Calculated properties

first saddle point for oxidation of the In-N bond of InCl2(H2O)-NH2, a cluster model of InN, by H2O2 in water, 3 further explicit waters, etchant at 1 mol/L, multistep oxidation; at this point: In-O forms and H transfer / B3LYP-D4/C-PCM / In-N distance (bond to the leaving group) 2.255 Å / magnitude of the imaginary frequency 931 cm-1 / In-O distance (forming bond) 2.532 Å / angle between the forming bond and the bond to the leaving group 85 degrees